Simulation summary

Calculations on a (010)-oriented surface of monoclinic InGaPAs [Cm, No. 8] (10.2 Å thick) with DFT (PBE) yield an electron affinity (EA) of 4.04 eV.

Calculations on a 2D sheet of monoclinic As2Se3 [C2/m, No. 12] (2-layer slab) with r2SCAN+D4 yield an electron affinity (EA) of 4.40 eV.

Calculations on a (11-20)-oriented surface of wurtzite GaP [P63mc, No. 186] (15.3 Å thick) with RPBE+D3 yield an electron affinity (EA) of 3.74 eV. Measurements on GaP (F-43m) find an electron affinity of 4 eV (300 K).

With DFT (r2SCAN), we obtain for a (001)-oriented surface of rock-salt PbS (6.0 Å thick) an electron affinity (EA) of 2.55 eV. Measurements on PbS (Fm-3m) find an electron affinity of 4.6 eV (300 K).

Calculations on the (010) surface of InGaAlAs3 [Imm2] (4.1 Å film) with WC yield an electron affinity (EA) of 3.68 eV.

With HSE06@PBE, we obtain for a (010)-oriented surface of orthorhombic PbSnS2 [Amm2, No. 38] (10.3 Å thick) an electron affinity (EA) of 3.71 eV.

Calculations on the (110) surface of CuScSe2 [I-42d] (8.0 Å film) with DFT (PBE) yield an electron affinity (EA) of 4.92 eV.

Calculations on a (100)-oriented surface of rutile TiO2 [P42/mnm, No. 136] (4.6 Å thick) with DFT (PBE) yield an electron affinity (EA) of 4.69 eV. Experimentally, TiO2 (rutile, P42/mnm) has an electron affinity of 4 eV (single crystal, vacuum-reduced n-type, derived using Au work function 4.9 eV, Au Schottky barrier height).

With DFT (PBE), we obtain for a 2D sheet of α-MoO3 [Pnma, No. 62] (2-layer slab) an electron affinity (EA) of 6.79 eV. In the lab, MoO3 (Pnma) shows an electron affinity of 6.4 eV.

Calculations on a (11-20)-oriented surface of rhombohedral ScAlO3 [R3c, No. 161] (10.2 Å thick) with DFT (PBE) yield an electron affinity (EA) of 2.76 eV.

Calculations on a (11-20)-oriented surface of trigonal LuF3 [P-3m1, No. 164] (5.8 Å thick) with DFT (PBEsol) yield an electron affinity (EA) of 1.69 eV.

With HSE06@PBE, we obtain for a (11-20)-oriented surface of wurtzite AlAs [P63mc, No. 186] (8.0 Å thick) an electron affinity (EA) of 3.56 eV. As measured, AlAs (F-43m) has an electron affinity of 3.5 eV (300 K).